Simulation summary

* bare monoclinic HfO2(-111), surface O atom (bonded to 3 Hf, and to O of the adsorbate; 0.7 Å below the adsorbate-free surface's top heavy atom) beside adsorbed atomic O, coverage 0.76 per nm²: r²SCAN on r²SCAN+rVV10 geometries (remark: less sure, as electrons probably drifted into a level that the hole pulls down) Bader charge of O (with the core hole, counting its charge) -0.46 e
* monoclinic ZrO2, silicon–chlorine complex (SiZr–ClO), charge -1, on the O site with 3 Zr at 2.05 to 2.16 Å: r²SCAN Bader charge of O (one atom 3.7 Å from the defect's centre) -1.35 e, Bader charge of O (one atom 4.1 Å from the defect's centre) -1.35 e, Bader charge of Zr (one atom 4.1 Å from the defect's centre) 2.67 e, Bader charge of O (one atom 4.2 Å from the defect's centre) -1.29 e
* HfZrO4 (Pc), La on Hf's site next to a vacancy of O, polar orthorhombic phase, Hf and Zr in alternate (001) planes, charge -3, on the O site with 2 Hf at 2.04 to 2.13 Å and 1 Zr at 2.17 Å, atom: O with 2 Zr at 2.09 to 2.24 Å, 1 Hf at 2.14 Å and 1 La at 2.52 Å, 2.5 Å from the defect: r²SCAN (remark: the vacancy's electrons may be shared out unevenly) Bader charge of O (ground state) -1.35 e, change in the Bader charge of O (from the perfect crystal) -0.01 e
* bare hexagonal La2O3(0001) surface, surface O atom (bonded to 3 La, and to C of the adsorbate; 0.5 Å above the adsorbate-free surface's top heavy atom) beside intact adsorbed acetic acid, coverage 0.83 per nm²: r²SCAN on r²SCAN+rVV10 geometries (remark: at best metastable, as a reacted form is lower; a little less sure, as it converged slowly) Bader charge of O (with the core hole, counting its charge) -0.77 e